First-principles data

According to HSE06, YNiSi (#129) has an E_f of -0.84 eV/atom.

According to LDA, HfZrS₂Te₂ (#156) has an E_f of -1.27 eV/atom.

At the r²SCAN level, Hf₂Ti₄CN₃ (#5) shows an E_f of -1.52 eV/atom.

At the PBEsol level, Ba₃Ti₂S₆ (#139) shows an E_f of -1.85 eV/atom.

According to r2SCAN+D3(BJ)-ATM+SOC, Rb2NaKH4 (Cmmm) has an E_f of -0.24 eV/atom.

At the PBEsol level, InAl₂BP₄ (#156) shows an E_f of -0.18 eV/atom.

At the PBEsol level, LiCuZnSnS₂Se₂ (#1) shows an E_f of -0.63 eV/atom.

According to r²SCAN, MgGeSb₂O₈ (#12) has an E_f of -1.62 eV/atom.

At the PET-OMAD-S (machine-learned potential) level, CaTlN (P4/nmm) shows an E_f of -0.43 eV/atom.

At the LDA level, Ge₂BiSbSe₅ (#8) (remark: doubtful: it includes the strain energy of another functional's geometry) shows an E_f of -0.20 eV/atom.

At the PBEsol level, Pt3Ir3GeSi2 (P-62m) shows an E_f of -0.27 eV/atom.

At the RPA@r2SCAN level, ScRuNiSn (#216) shows an E_f of -0.53 eV/atom.

At the PET-OMAD-S+D3(BJ) (machine-learned potential) level, In2GeS (I-42d) shows an E_f of -0.21 eV/atom.

According to MACE-MPA-0 (machine-learned potential), Zr₃PdZn₂ (#123) has an E_f of -0.39 eV/atom.

According to PBEsol, Rb2Zn2OS2 (C2/m) has an E_f of -1.18 eV/atom.

According to SevenNet-l3i5 (machine-learned potential), Pt2Mo-type MoNi₂ has an E_f of -0.11 eV/atom.

At the RPA@r2SCAN level, AgMg₅ (#189) shows an E_f of -0.04 eV/atom.

At the SevenNet-0 (machine-learned potential) level, YZn₂Al₂ (#139) shows an E_f of -0.42 eV/atom.

At the r²SCAN level, TiTaNbC₃ (#164) shows an E_f of -0.86 eV/atom.

At the rSCAN level, Ta2WTi2C5 (P3m1) (remark: doubtful: it includes the strain energy of another functional's geometry) shows an E_f of -0.29 eV/atom.

According to HSE06, MgCd₃S₂Se₂ (#160) has an E_f of -0.94 eV/atom.

At the MACE-MPA-0 (machine-learned potential) level, Y₅Ge₂O₁₂ (#12) shows an E_f of -3.07 eV/atom.

At the MACE-MPA-0 (machine-learned potential) level, Pd₂GeSi (#225) shows an E_f of -0.25 eV/atom.

At the HSE06 level, Nb₂O₂IBr₃ (#1) (remark: doubtful: it includes the strain energy of another functional's geometry) shows an E_f of -1.67 eV/atom.

According to PBEsol, TiSi₃O₈ (#47) has an E_f of -2.84 eV/atom.

At the MACE-MPA-0 (machine-learned potential) level, Na₂TaBiO₆ (#146) shows an E_f of -2.00 eV/atom.

According to MACE-MPA-0 (machine-learned potential), Ba₄N₂HI (#166) has an E_f of -0.81 eV/atom.

At the r2SCAN-L level, PtCuAl (#164) shows an E_f of -0.62 eV/atom.

According to HSE06+D3(BJ), WSTe (P-6m2) has an E_f of -0.50 eV/atom.

According to PET-OMat-S (machine-learned potential), HfAu (P4/nmm) has an E_f of -0.58 eV/atom.

According to HSE06, TaNbAl₆ (#123) has an E_f of 0.09 eV/atom.

At the SCAN+rVV10 level, CdZnSeTe (#156) shows an E_f of -0.54 eV/atom.